{"compound": "c-diindium trioxide", "system": "Al-Mo pair (Al_In–Mo_In), charge +2, spin 1/2, on the In site with 6 O at a mean 2.18 Å and the In site with 6 O at a mean 2.19 Å, about C1 symmetry, nucleus: In with 6 O at 2.11 to 2.27 Å, 3.34 Å from the atom with the most spin", "method": "HSE", "remark": "the isotropic part lacks core polarization", "smallest-magnitude principal value of the ¹¹⁵In hyperfine tensor [MHz]": 215, "¹¹⁵In A-tensor principal component (middle in magnitude) [MHz]": 215, "A(¹¹⁵In) principal value (largest in magnitude) [MHz]": 229}